| compound | case | theory | remark | result |
|---|---|---|---|---|
| Sn(NMe2)4 adsorbed on hydroxylated wurtzite ZnO(10-10), with 3.0 terminal OH, 3.0 bridging OH and 3.0 H2O per nm² | non-dissociative adsorption, θ = 0.75 nm⁻² | r²SCAN+rVV10 | at best metastable, as a reacted form is lower in r2SCAN+rVV10 | net Bader charge of the adsorbate 0.05 e; vacuum level shift upon adsorption -0.03 eV |
| SiH₃SiHSiH₃* on ScSi(010) (Sc/Si termination, cell with c < a < b) | - | rev-vdW-DF2 | - | net Bader charge of the adsorbate -0.93 e; work function change upon adsorption at one adsorbate per 1.16 nm² 0.60 eV; harmonic ν_max of the adsorbate 2135 1/cm |
| SiH₂Cl₂ adsorbed at 4.0 N(CH₃)₂ nm⁻² precoverage on the Si-terminated tetragonal WSi₂(112) surface | cell cross-section 1.24 nm^2 | rev-vdW-DF2 | - | net Bader charge of the adsorbate -0.01 e; work function change upon adsorption, ΔΦ 0.14 eV; harmonic ν_max of the adsorbate 2227 1/cm |
| BCl3 adsorbed on Si(100)-(2×1), with one Br on each dimer atom | coverage 0.85 per nm², intact | r²SCAN+rVV10 | - | net Bader charge of the adsorbate -0.01 e; vacuum level shift upon adsorption 0.05 eV |
| CH₄/β-Si₃N₄(0001) with 6.0 Cl nm⁻² and 6.0 NH nm⁻² | non-dissociative adsorption, θ = 0.67 nm⁻² | r²SCAN+rVV10 | - | net Bader charge of the adsorbate 0.00 e; vacuum level shift upon adsorption -0.02 eV |
| Ru(CH2CHCHCH2)(PhEt) adsorbed on Ru(10-15) precovered with 5.9 O per nm² | 1.69 nm² cell, PhEt: ethylbenzene | rev-vdW-DF2 | the layer rearranges into a higher form than its reference, and a lower one may exist; the search may have missed a lower arrangement of the layer | net Bader charge of the adsorbate -0.21 e; work function change upon adsorption, ΔΦ -0.96 eV; harmonic ν_max of the adsorbate 3090 1/cm |
| Si₃H₈ adsorbed on silicon-terminated CoSi₂(111) with a precoverage of 3.4 ethylcyclopentadienyl per nm² | cell cross-section 1.49 nm^2 | rev-vdW-DF2 | the layer has a lower arrangement that the search missed | net Bader charge of the adsorbate 0.01 e; work function change upon adsorption, ΔΦ 0.08 eV; harmonic ν_max of the adsorbate 2162 1/cm |
| Rh(acac)3 on Rh(211) precovered with 5.6 × 10¹⁴ Al atoms/cm² | 1.78 nm² cell, acac: acetylacetonate | rev-vdW-DF2 | - | net Bader charge of the adsorbate -1.28 e; work function change upon adsorption, ΔΦ -1.17 eV; harmonic ν_max of the adsorbate 3110 1/cm |